compound, symmetry, functional, remark, result
FeTiRuO6, Cmmm, r2SCAN+U, -, net magnetic moment 0.2 μB per atom
MnSiF6, P21/c, r2SCAN+U, the magnetic order is undecided, net magnetic moment 0.0 μB per atom
Ba2P7Cl, P21/m, r2SCAN+rVV10, -, shear modulus 17 GPa; Young's modulus 43 GPa
Ti2NiOs, Fm-3m, r2SCAN, -, size of the spin polarisation at Fermi level 19 %
Pb2YSbO6, C2/c, r2SCAN, -, density 8.28 g/cm³; energy above competing phases 9 meV/atom; cohesive energy 5.00 eV/atom
CuNiO(SO4), C2/c, r2SCAN, -, density 4.49 g/cm³; energy above competing phases 71 meV/atom; cohesive energy 4.39 eV/atom
La2ThC2, P-3m1, "phonons alone in PBEsol, at 300 K", -, mean free path of electrons at 300 K 5.2 nm
RbCoH3, Pm-3m, r2SCAN, -, volume 11 Å³ per atom